Computed values

crystal & symmetry & functional & mixing energy relative to InAlMgO$_{4}$ and ScAlMgO$_{4}$ in the R3m structure [meV/atom] \\
\hline
Al3 In2 Mg3 O12 Sc1 & Cm & PBEsol & 12.16 \\